DFT results

Sb3AsSe3 in No. 160 (lattice fixed to that of Tl3AsSe3) was studied in PET-MAD-S 1.6 (machine-learned potential), where its lowest optical phonon at the zone centre (negative if imaginary) equals 41.63 cm⁻¹.